{"formula": "Ba5Sb2OSe", "sg": "P4/mmm", "xc": "r²SCAN+D4", "hole mass (harmonic mean over directions) [m_e]": 0.284, "median energy of the optical transitions [eV]": 3.911}